Computed values

Q: What does r2SCAN give for RbKCsRhH₆ (P3m1)?
A: The total (electronic + ionic) dielectric constant is 6.8.

Q: What does r2SCAN+D3(BJ)-ATM give for Ag₂ZrF₆ (P3̄1m)?
A: The total (electronic + ionic) dielectric constant is 8.6.